Computed values

compound	space group	theory	result
C12H8CuN6O7	C2/c, No. 15	r2SCAN+rVV10	electron density of states mass 14 m_e; effective density of conduction states at 300 K 1.4e+21 per cm³; distance to the next conduction band of its spin 0.00 eV; distance to the conduction bottom of the other spin 0.61 eV; hole density of states mass 14 m_e; effective density of valence states at 300 K 1.3e+21 per cm³
NaSH·H2O	C2/m, No. 12	r2SCAN+rVV10	electron density of states mass 0.44 m_e; effective density of conduction states at 300 K 7.3e+18 per cm³; distance to the next conduction band 1.34 eV; hole mass 5.2 m_e; hole density of states mass 8.5 m_e; effective density of valence states at 300 K 6.2e+20 per cm³